At the DFT (r2SCAN) level, tetragonal SrZrO2S (space group P4mm, No. 99) shows an electron band mass of 0.52 mₑ. At the AM05 level, monoclinic BaTaNbO6 (space group Cm, No. 8) shows an electron band mass of 1.19 mₑ.